Task: estimate the r²SCAN result for the (0001) surface of Au2Al2Sn in P63/mmc (ending in half a plane of Sn over Au).
Answer: outward relaxation of surface Sn atoms relative to the slab center -0.25 Å

Task: estimate the r²SCAN+U result for the (12-32) surface of In3CrF6 in R-3 (ending in In over F (out of InF2), F, InF (out of InF2), 2 F and F).
Answer: outward relaxation of surface In atoms relative to the slab center -0.24 Å

Task: estimate the r²SCAN result for a (14$\bar{5}$0)-oriented surface of potassium hexafluoroarsenate in R$\bar{3}$ (top layer F, then F, F and KAs).
Answer: outward relaxation of surface F atoms relative to the slab center 0.01 Å

Task: estimate the r²SCAN+rVV10 result for a (100)-oriented surface of CaYCuTe$_{3}$ (calcium yttrium copper telluride) in P2$_{1}$/m (top layer CuTe, then Ca).
Answer: outward relaxation of surface Te atoms relative to the slab center 0.15 Å and outward relaxation of surface Cu atoms relative to the slab center -0.44 Å

Task: estimate the r²SCAN result for the (20-1) surface of IrTe2 in C2/m (ending in Te over Te and Ir).
Answer: outward relaxation of surface Te atoms relative to the slab center -0.19 Å

Q: What does r²SCAN give for a (101)-oriented surface of EuCr$_{2}$As$_{2}$ (europium chromium arsenide) in I4/mmm (top layer As, then Cr)?
A: The outward relaxation of surface As atoms relative to the slab center is -0.01 Å.

Task: estimate the r²SCAN+U result for a (110)-oriented surface of RbMnO$_{2}$ (rubidium manganese oxide) in P$\bar{1}$ (top layer Rb, then Rb and Rb).
Answer: outward relaxation of surface Rb atoms relative to the slab center 0.17 Å

Q: What does r²SCAN give for a (110)-oriented surface of L12 zirconium trialuminide (top layer half a layer of Al, then ZrAl)?
A: The outward relaxation of surface Al atoms relative to the slab center is -0.09 Å.

Q: What does r²SCAN give for a (201)-oriented surface of intermetallic La$_{2}$Pd$_{2}$In in P4/mbm (top layer Pd, then La)?
A: The outward relaxation of surface Pd atoms relative to the slab center is -0.31 Å.

Task: estimate the r²SCAN+rVV10 result for a (010)-oriented surface of GaAlTe$_{3}$ (gallium aluminum telluride) in Cc (top layer AlTe$_{2}$, then Te).
Answer: outward relaxation of surface Al atoms relative to the slab center -0.50 Å

Q: What does r²SCAN give for a (102)-oriented surface of SrCuSeF in P4/nmm (top layer CuF, then SrSe)?
A: The outward relaxation of surface F atoms relative to the slab center is 0.03 Å and the outward relaxation of surface Cu atoms relative to the slab center is -0.56 Å.

Task: estimate the r²SCAN result for a (0001)-oriented surface of Ba$_{5}$Ru$_{2}$O$_{10}$ (barium ruthenium oxide) in P6$_{3}$/mmc (top layer half a layer of O, then Ba).
Answer: outward relaxation of surface O atoms relative to the slab center -0.10 Å